When the B_Si-Pt_Si complex in c-Si (charge 0, spin 1/2, about C3v symmetry, nucleus: Si with 3 Si at 2.37 to 2.39 Å and 1 Pt at 2.38 Å, 3.9 Å from the atom with the most spin, mean of 3 alike) is calculated with HSE (remark: the isotropic part lacks core polarization), the isotropic HFCC of ²⁹Si is -13.3 MHz and the axial component b of the ²⁹Si hyperfine tensor (A∥ = a + 2b) is -2.95 MHz.
When Siᵢ in β-Si₃N₄ (charge -1, spin 1/2, about Cs symmetry, nucleus: Si with 4 N at 1.72 to 1.80 Å, 2.84 Å from the atom with the most spin, mean of 2 alike) is calculated with r²SCAN on HSE06 geometries (remark: the isotropic part lacks core polarization), the isotropic HFCC of ²⁹Si is -6.94 MHz and the axial component b of the ²⁹Si hyperfine tensor (A∥ = a + 2b) is -0.43 MHz.
We ran PBEsol on HSE06 geometries on the N_C-v_Si complex in zinc-blende SiC (3C polytype, charge 0, spin 3/2, about C3v symmetry, nucleus: Si with 4 C at 1.84 to 1.90 Å, 1.84 Å from the atom with the most spin, mean of 3 alike) (remark: a state with opposed spins is lower; not HSE06's ground state; the isotropic part lacks core polarization) and found that its isotropic HFCC of ²⁹Si is 8.42 MHz and its axial component b of the ²⁹Si hyperfine tensor (A∥ = a + 2b) is 0.06 MHz.
When Nᵢ in quartz (SiO₂) (space group P3₂21) (charge 0, spin 1/2, about C1 symmetry, nucleus: Si with 4 O at 1.61 Å, 3.73 Å from the atom with the most spin) is calculated with PBEsol on HSE06 geometries (remark: the isotropic part lacks core polarization), the isotropic HFCC of ²⁹Si is -1.32 MHz and the axial component b of the ²⁹Si hyperfine tensor (A∥ = a + 2b) is -0.27 MHz.
When the F_O-Hᵢ complex in sinoite (Si₂N₂O) (charge -1, spin 1/2, about Cs symmetry, nucleus: Si with 1 H at 1.76 Å, 3 N at 1.79 to 1.81 Å, 1 F at 1.90 Å and 1 Si at 2.47 Å, with the most spin, mean of 2 alike) is calculated with HSE (remark: this charge is never the stable one; the isotropic part lacks core polarization), the isotropic HFCC of ²⁹Si is -276 MHz and the axial component b of the ²⁹Si hyperfine tensor (A∥ = a + 2b) is -23.8 MHz.
When Bᵢ in zinc-blende SiGe (space group F4̄3m) (an ordered alloy, charge 0, spin 1/2, about Cs symmetry, nucleus: Si with 4 Ge at 2.37 to 2.40 Å, 5.5 Å from the atom with the most spin, mean of 2 alike) is calculated with DD-PBE0 on HSE06 geometries (remark: this charge is never the stable one; the isotropic part lacks core polarization), the isotropic HFCC of ²⁹Si is -22.1 MHz and the axial component b of the ²⁹Si hyperfine tensor (A∥ = a + 2b) is -1.34 MHz.
We ran PBEsol on HSE06 geometries on a vacancy of Zr in ZrSiO4 (space group I41/amd) (charge +1, spin 1/2, about C1 symmetry, nucleus: Si with 4 O at 1.62 to 1.63 Å, 3.47 Å from the atom with the most spin) (remark: the state is in doubt; the isotropic part lacks core polarization) and found that its isotropic HFCC of ²⁹Si is 1.19 MHz and its axial component b of the ²⁹Si hyperfine tensor (A∥ = a + 2b) is -0.26 MHz.
When the v_Hf-Hᵢ complex in hafnon (HfSiO₄) (charge 0, spin 1/2, about C1 symmetry, nucleus: Si with 4 O at 1.60 to 1.70 Å, 1.7 Å from the atom with the most spin) is calculated with HSE (remark: this charge is never the stable one; the isotropic part lacks core polarization), the isotropic HFCC of ²⁹Si is 32.5 MHz and the axial component b of the ²⁹Si hyperfine tensor (A∥ = a + 2b) is -1.00 MHz.